Simulation summary

Compound, Case, Theory, Remark, Mean Bader charge of S [e]
P42/nmc ZrO2 with S replacing 6.25% of the anions, "no external stress, supercell composition Zr32O60S4", r²SCAN+rVV10, "the tetragonal cell is distorted, and is tetragonal only on average", -1.15